Calculated properties

DFT (LDA) run on niobium(IV) sulfide (NbS2), 2D slab, bilayer, 180° twist, S on top of S finished: density of states within about 0.2 eV of the Fermi energy = 0.842 states/eV per atom